DFT results

According to ωB97M-V//ωB97X-D3(BJ), gaseous Rh(OMe)2 (name: dimethoxorhodium) (remark: not checked against measurements) has a vertical IE of 8.69 eV, an adiabatic ionization potential with rearrangement of the cation of 6.99 eV, an EA_vert of 0.98 eV, an AEA (anion rearranges) of 1.77 eV and a VDE of the anion after isomerisation of 2.19 eV. According to RPBE on rescaled rev-vdW-DF2 geometries, subsurface H_i in WSi₂(112) (tetragonal, Si termination) (H in its lowest-energy position at depths up to 2.15 Å, 1.2 atoms nm⁻²) (remark: the same calculation in rev-vdW-DF2 missed its lab check on pure metals) has a dissociative absorption energy of gaseous H₂ per H atom (negative for exothermic uptake) of 0.81 eV and an energy relative to adsorbed H of 1.36 eV.